DFT results

optB88-vdW//rev-vdW-DF2 gives the reaction Rh(EtCp)(CO)2* + O* → Rh(cyclo[C(CHCH3)CHCHCHCH])(CO)2* + OH* on Rh(111) precovered with 7.6 O per nm² (supercell area of 1.57 nm²) (remark: the same calculation in rev-vdW-DF2 missed its lab check on clean surfaces' barriers; the layer rearranges into a higher form than its reference, and a lower one may exist; the layer has a lower arrangement that the search missed; the search may have missed a lower arrangement of the layer) an E_TS − E_IS, with the reactants adsorbed separately as the initial state of 0.69 eV. RPBE//rev-vdW-DF2 gives the reaction Zr(MeCp)2* + H* → Zr(MeCp)* + MeCpH* on Si-terminated ZrSi2(021) (axes c < a < b) (MeCpH: 1-methylcyclopentadiene) (remark: the saddle is only one stage's, and another may be higher; DFT didn't follow the whole path) an E_TS − E_IS, with the reactants adsorbed separately as the initial state of 1.91 eV.